formula  space group  system  theory  remark  electron affinity [eV]
Pt$_3$Se$_5$Te  R3  2D sheet, 2-layer stack  r²SCAN+D3(BJ)  doubtful  4.82
ordered Hf$_{0.6}$Ti$_{0.4}$SSe  Cm  2D sheet, number of layers: 1  optB88-vdW  -  5.62
HRhS2  Pmn21  sheet, 1 layer  rVV10  -  5.01
InLi$_2$SbSe$_4$  I$\bar{4}$m2  (100) facet, t$_{film}$ = 5.6 Å  r2SCAN meta-GGA  -  4.10
AuBrCa$_2$O$_2$  R$\bar{3}$m  (11$\bar{2}$0) facet, t$_{film}$ = 5.7 Å  HISS+SOC  -  1.75
H$_2$PdRb$_2$  I4/mmm  (001) facet, t$_{film}$ = 12.7 Å  DFT (PBEsol)  -  0.83
Li$_4$O$_5$U  I4/m  (110) facet, t$_{film}$ = 18.9 Å  PBEsol+SOC  -  3.47
CuCoS2  R-3m  (11-20) surface, 14.9 Å film  HSE06 hybrid DFT  -  4.83
ClCsF  I4/mmm  (110) facet, t$_{film}$ = 6.0 Å  r²SCAN+SOC  -  2.50
tetragonal ClOY  P4/nmm  (100) facet, t$_{film}$ = 9.7 Å  r2SCAN meta-GGA  -  1.28
hexagonal Br$_3$La  P6$_3$/m  (0001) facet, t$_{film}$ = 6.7 Å  sX-LDA  -  3.36
Cs$_4$O$_4$Rh  C2/m  (010) facet, t$_{film}$ = 9.9 Å  AM05  -  2.58
ClF$_2$K  R$\bar{3}$m  (11$\bar{2}$0) facet, t$_{film}$ = 6.5 Å  HSE06 hybrid DFT  -  2.09
ordered MoS$_{0.5}$Se$_{1.5}$  Pmc2$_1$  2D sheet, 2-layer stack  DFT-LDA  doubtful  4.65
Cl$_6$Cs$_2$MnTl  -  (110) slab, ~8 Å thick, indexed on the ordered crystal's axes, outermost Cl replaced by F  HSEsol  -  4.00
AsOYZn  R$\bar{3}$m  (11$\bar{2}$0) facet, t$_{film}$ = 9.8 Å  r2SCAN meta-GGA  -  2.84
AgS$_2$Y  C2/m  (001) facet, t$_{film}$ = 12.2 Å  DFT (PBEsol)  -  4.46
MgBi2F12  P-1  sheet, 1 layer  r²SCAN+D3(BJ)  -  7.56
ordered W$_{0.4}$Mo$_{0.6}$Se$_2$  Cm  2D sheet, number of layers: 1  r²SCAN-L  -  3.82
Br$_6$CsMnSc  P312  (11$\bar{2}$0) facet, t$_{film}$ = 10.2 Å  DFT (PBEsol)  -  3.73
Ag$_2$CaF$_8$Ge  Cmmm  (010) facet, t$_{film}$ = 11.4 Å  DFT-LDA  -  4.76
HgSe$_2$Tl$_2$  Pbam  (010) facet, t$_{film}$ = 11.4 Å  HISS  -  4.12
BaFeO$_6$Te  P312  (11$\bar{2}$0) facet, t$_{film}$ = 10.2 Å  HSE06 hybrid DFT  -  5.67
AsLaPt  I4$_1$md  (110) facet, t$_{film}$ = 5.9 Å  TM  -  3.32
KNO2  P21/c  (001) surface, 13.4 Å film  HSE12s  -  1.63
ZrSn2S6  P-31m  sheet, 2 layers  mTASK  -  5.35
Cl$_3$RbSn  P2$_1$/m  (100) facet, t$_{film}$ = 10.9 Å  DFT (PBEsol)  -  2.82
Br$_6$CsMnY  P312  (11$\bar{2}$0) facet, t$_{film}$ = 3.5 Å  HSE06 hybrid DFT  -  2.41
AlGa$_2$O$_6$Sc  C2/c  (001) facet, t$_{film}$ = 7.7 Å  HSE06 hybrid DFT  -  3.37
Br$_6$CaPb$_2$  -  neutral V$_{Pb}$ defect in a sheet, 27-site supercell  N12  -  6.17
CdHgSe$_3$Zn  Cm  (010) facet, t$_{film}$ = 8.4 Å  r2SCAN meta-GGA  -  4.33
ordered Cd$_{0.4}$Hg$_{0.6}$Te  Imm2  (100) facet, t$_{film}$ = 6.9 Å  DFT (PBEsol)  -  3.97